DFT results

F on O's site in amorphous InGaZnO4 (cooled at 3 K/ps) (at an O site originally bonded to In at 2.06 Å, In at 2.09 Å, In at 2.10 Å) was studied in HSE06 (relaxed in HSE06) (remark: a learned potential made the glass; not checked against measurements; one site in one model), where its Fermi level, counted upwards from the conduction band minimum, at which the ion takes two electrons and parts into a neutral O vacancy and a distant ion (charge +1) equals 0.41 eV.